Simulation summary

Calculations on Sr5Si7 (space group P-62m) with r²SCAN yield a B_0 of 53 GPa.
Calculations on orthorhombic Al₂AgBa (space group Cmcm) with r²SCAN yield a B_0 of 46 GPa.
Calculations on C20H16Br2 (space group P-1) with r2SCAN+rVV10 yield a ratio of bulk modulus to shear modulus of 2.48, a longitudinal sound velocity of 3.19 km/s, a transverse speed of sound of 1.63 km/s, a v_m of 1.83 km/s, a θ_D of 251 K and a glass limit of κ_lat of 0.77 W/mK.
With r2SCAN shifted to the HSE06 gap, we obtain for monoclinic KBiW₂O₈ (potassium bismuth double tungstate) (space group C2/c) a RI (λ = 589 nm, ⊥ ab plane) of 2.25, an index of refraction for a-polarized light (589 nm) of 2.26 and a real part of the refractive index for E ∥ b at 589 nm of 2.33.
Calculations on rhombohedral NiCdK₂Cl₆ (space group R-3m) with r2SCAN+U+rVV10 yield a V_zz at the Cd nucleus of -1.64 ×10²¹ V/m² and a η_Q(Cd) of 0.04.
With r2SCAN+U+rVV10, we obtain for PbMgCrCl6 (space group Cc) a ΔE_hull of 34 meV/atom, a mass per unit volume of 3.67 g/cm^3 and a ΔE_f with SOC of -1.561 eV atom⁻¹.
With r2SCAN+rVV10, we obtain for rhombohedral VCr₃GaTe₈ (space group R3m) a Cr-site μ_spin magnitude (incl. SOC) of 3.08 μ_B, a V-site μ_spin magnitude (incl. SOC) of 2.00 μ_B, a Te-site μ_spin magnitude (incl. SOC) of 0.17 μ_B and a net spin moment with SOC of 10.16 μB per formula unit.
Calculations on tetragonal Cu₃PdLa₂Sb₄ (space group P-4m2) with r²SCAN yield a ħω_p of 4.26 eV, a v_F,rms of 8.56 ×10⁵ m/s, a resistivity–mean free path product (ρλ) of 26.3 ×10⁻¹⁶ Ω m², a ħω_p,min of 1.62 eV, a plasma frequency along the direction where it is highest of 5.09 eV and a ρλ product along the best axis of 19.2 ×10⁻¹⁶ Ω m².